DFT results

formula; symmetry; case; method; remark; result
clean (0001) surface of ruthenium; -; "tetrakis(ethylmethylamido)hafnium adsorbed on a full inhibitor layer of aniline (bound by aniline → C6H6N* + ½ H2; 1.9 per nm²), supercell area of 1.57 nm²"; optB88-vdW//r²SCAN+rVV10; not checked against measurements; adsorption energy for molecular (undissociated) adsorption, negative if favorable -1.37 eV
Zr5CuSn3; #193; DFT-r2SCAN optimised crystal structure; PBEsol; -; "ρ₀λ product along a (constant mean free path approximation) 36.2 ×10⁻¹⁶ Ω m²; resistivity–mean free path product for transport along c, constant-λ approximation 10.7 ×10⁻¹⁶ Ω m²; resistivity times electron mean free path (same λ for all states, from the directional mean of the conductivity) 20.2 ×10⁻¹⁶ Ω m²"
gaseous EtCp; -; name: ethylcyclopentadienyl radical; PBE0-D3(BJ)//ωB97X-D3(BJ); a ground state's spin is unsure; adiabatic ionization energy (AIE) 7.82 eV
β-Si3N4(0001) with NH2 and NH coverages of 6.0 and 6.0 nm⁻²; -; gain peak (mostly the symmetric N-H stretch of weakly hydrogen-bonded NH2 bonded to Si) in the infrared difference spectrum (after less before, reacting groups only, field normal to the surface, 20 cm-1 line width) of the step N-H* + Si(nPr)Cl3 → N-Si(nPr)Cl2* + HCl, simulation cell of 1.5 nm²; r²SCAN+rVV10; "such values missed their lab check in r2SCAN+rVV10; the product may have lower forms"; harmonic frequency ω 3504 cm^-1
interfacial Mn in the Rh(111)/Si3N4(0001) coincidence interface (beta polymorph of Si3N4); -; Γ = 1/1.56 atoms/nm², 25:3 interface supercell, twisted by 30°, Si3N4 lattice strained 2% and 2%; r2SCAN; "not checked against measurements; an idealized interface, with no sites tried inside the Si3N4"; segregation energy at the most stable site, relative to a substitutional site in bulk Rh (negative = favorable segregation) -0.41 eV
wurtzite AlN; P63mc; P migration by the vacancy mechanism, path: the lowest for long-range travel within one plane, on N's site, paired with a vacancy of N, charge +1; r2SCAN; "a rival form or path lies close; not checked against measurements"; "activation volume for migration (positive when the barrier increases with pressure) 4.7 Å³; dE_m/dε for in-plane biaxial strain, (001) plane (ε > 0 in tension) -21 meV/%; smallest signed change in migration barrier per unit tensile strain over all orientations, uniaxial stress along [100] -47 meV/%; highest change in migration barrier per unit tensile strain over all orientations, uniaxial stress along [100] 53 meV/%"
the gas-phase dissociative ionization e⁻ + HfCpMe2 → HfMe2⁺ + Cp + 2 e⁻; -; -; r²SCAN-D4//ωB97X-D3(BJ); not checked against measurements; thermochemical threshold Eth(0 K) 10.65 eV
amorphous In-Ga-Zn oxide (In:Ga:Zn = 1:3:2); -; Ga atom (bonded to 5 O at 1.87 to 2.06 Å), defect-free, quenched sample 3; LAK on r²SCAN geometries; "such values missed their lab check; a learned potential made the glass"; C_Q(⁷¹Ga) -14.7 MHz
c-In2O3; -; complex formed by In-site Ge and O-site C (Ge_In–C_O), charge +3, C1 symmetry, local vibrational mode: the 3rd highest of 4; r2SCAN; its lab check passed, but had no case like this; "harmonic frequency ω 839 cm^-1; harmonic vibrational wavenumber after ¹²C → ¹³C isotopic substitution of the defect's C 833 cm^-1"
the gas-phase reaction SiCl2(NHMe2) → SiCl2 + HNMe2; -; -; ωB97M-V//PBE0-D3(BJ); not checked against measurements; "bond dissociation enthalpy at 298 K 115.9 kJ mol⁻¹; free energy change ΔG for the reaction at 298 K, 1 bar 65 kJ mol⁻¹; free energy change ΔG for the reaction at 500 K, 1 bar 30 kJ mol⁻¹; free energy change ΔG for the reaction at 700 K, 1 bar -4 kJ mol⁻¹"
single In atom on freestanding monolayer h-BN with a divacancy; -; -; RPBE on r²SCAN+rVV10 geometries; the same calculation in r2SCAN+rVV10 missed its lab check; "binding energy at the most stable site, relative to the free atom (positive = bound) 3.96 eV; transition-state energy relative to the isolated atom, for passage through the sheet -3.30 eV; energy at the most stable site relative to an adatom on the pristine sheet -4.06 eV; ETS for penetration vs. adatom on the pristine sheet -3.40 eV"
regular In-O bonding site near the all-amorphous interface of Al2O3 on InGaZnO4; -; 3.3 Å into the amorphous InGaZnO4 from interface 2, total charge 0, reaction: In-O + H2O → In-OH + H-O; HSE06; "one path at one site in one model; may include a change elsewhere in the stack; the products have a lower arrangement; not checked against measurements"; "reverse energy barrier 0.05 eV; reaction energy 0.46 eV"